Computed values

At the LDA level, the (100) surface of PtCuAl4 [I422] (12.1 Å film) shows a mean nearest-neighbor separation of 2.489 Å, a film thickness (nucleus to nucleus) of 10.70 Å and a closest atom–atom distance of 2.449 Å.
At the PET-MAD-S 1.6+D3(BJ) (machine-learned potential) level, MgCa3Cl8 [C2/m] shows a compression modulus of 20 GPa.
According to GGA-PBEsol, AgAu [R-3m] has a density of states within about 0.2 eV of the Fermi energy of 0.271 states/eV per atom and an average vF of 13.24 10⁵ m/s.
At the MACE-MPA-0 (machine-learned potential) level, RbMoRuAs2 [I-4m2] shows a cell volume per atom of 23.7 A^3/atom.